First-principles data

| formula | symmetry | system | theory | work function φ [eV] | observed |
|---|---|---|---|---|---|
| LaNi | Cmcm | (010) surface, no spin | PBE | 2.4 | - |
| Pt2AuGa (100) surface | P2/m | - | r²SCAN | 5.2 | - |
| MgAu2Ga | P63/mmc | (10-11) surface | r²SCAN | 4.0 | - |
| Heusler Pd2TiSn (110) surface | - | - | r2SCAN+rVV10 | 4.5 | - |
| LiYSn (100) surface | F-43m | - | PBE | 2.7 | - |
| CrB-type niobium monoboride (111) surface | - | - | PBE | 4.2 | NbB (Cmcm): work function = 3.61 eV (298 K) |
| LuPt2Si2 | I4/mmm | (101) surface | r2SCAN+rVV10 | 3.8 | - |
| B2 LaAg (111) surface | - | - | r²SCAN | 2.8 | - |
| Sr5Al9 | R-3m | (0001) surface | PBE | 2.5 | - |
| Pd2ZrGa | Fm-3m | (111) surface | r²SCAN | 4.7 | - |
| BaLaSnS (010) surface | Cmcm | - | r²SCAN | 1.6 | - |
| BaAl2Si2 (001) surface | I4/mmm | - | r²SCAN | 1.6 | - |